Calculated properties

r2SCAN+rVV10 run on F2 adsorbed on unsupported graphene, intact molecule, surface coverage 0.77 nm^-2 (remark: at best metastable, as a reacted form is lower in r2SCAN+rVV10) finished: shortest nonbonded F···C distance between adsorbate F and surface C = 2.35 angstrom, maximum adsorption-induced F–F bond length change = 0.176 angstrom